r2SCAN+U gives MoMgLa2O6 (P-1, no. 2) an oxygen 2p occupation number per atom of 4.9 and a DOS-weighted average of E − E_VBM over occupied O 2p states of -3.45 eV.
r2SCAN predicts that Pt2YGe (Cmcm, no. 63) has a density of states at the Fermi level with spin-orbit coupling of 0.32 per eV per atom.
r2SCAN predicts that Sc2MgHg (Fm-3m) has a real part of the dielectric function at 633 nm of 0.99 and an imaginary part of the dielectric constant at a wavelength of 633 nm of 14.
r2SCAN+rVV10 gives HfPu2K3Se6 (C2/m, no. 12) an atomic volume of 28.5 Å^3/atom.
r2SCAN gives Y8NSe4S3 (R-3m, no. 166) a real part of the dielectric function at 633 nm of -4.9 and an imaginary part of the dielectric constant at a wavelength of 633 nm of 7.4.
r2SCAN+rVV10 gives Sn2NpRbBr8 (P2/m, no. 10) a hull distance of 97 meV per atom, an E_coh per atom of 3.37 eV atom⁻¹, a calculated density of 4.52 g/cm³ and a DFT+SOC formation energy of -1.300 eV atom⁻¹.
r2SCAN gives Ga3Ir2NiZr3 (P-62m, no. 189) an avg. Im ε_inter for λ from 800 to 2500 nm of 30.
r2SCAN gives Co3Y2P4 (P-4m2, no. 115) an atomic volume of 14.9 Å^3/atom.
r2SCAN predicts that Ca2Pt3AuGe4 (P-4m2) has a Ca 3d partial density of states at the Fermi level per eV per Ca atom of 0.31, a Pt 5d partial density of states at the Fermi level per eV per Pt atom of 0.26, an Au 5d partial density of states at the Fermi level per eV per Au atom of 0.13, a Ge 4s partial density of states at the Fermi level per eV per Ge atom of 0.043 and a Ge 4p partial density of states at the Fermi level per eV per Ge atom of 0.41.
r2SCAN gives Al2CuPt2FeTi2 (P-4m2, no. 115) a titanium 3d occupation number per atom of 2.9, a barycentre of the filled part of the Ti 3d band referenced to the Fermi energy of -2.57 eV, an iron 3d occupation number per atom of 6.9, a barycentre of the filled part of the Fe 3d band referenced to the Fermi energy of -1.94 eV, a platinum 5d occupation number per atom of 8.9 and a barycentre of the filled part of the Pt 5d band referenced to the Fermi energy of -4.63 eV.
r2SCAN gives Fe2Al3Si (Fd-3m) an electric field gradient (EFG) V_zz at silicon nuclei of -5.72 ×10²¹ V/m² and a η_Q(Si) of 0.00.
r2SCAN+rVV10 gives C28H20N4O10 (P-1, no. 2) a minimum hydrogen–nitrogen bond distance d_min of 1.01 Å, a minimum carbon–hydrogen bond distance d_min of 1.08 Å, a minimum carbon–oxygen bond distance d_min of 1.20 Å, a minimum oxygen–nitrogen bond distance d_min of 1.24 Å, a minimum carbon–nitrogen bond distance d_min of 1.34 Å and a smallest carbon–carbon separation d_min of 1.37 Å.